Simulation summary

With r2SCAN+rVV10//rev-vdW-DF2, we obtain for the ring opening of adsorbed cyclo[SiSiSi] to adsorbed SiSiSi on Ru(0001) (remark: the same calculation in rev-vdW-DF2 missed its lab check; an adsorbate's atoms are at most weakly bonded to each other) an Ea from the adsorbed reactant of 0.47 eV.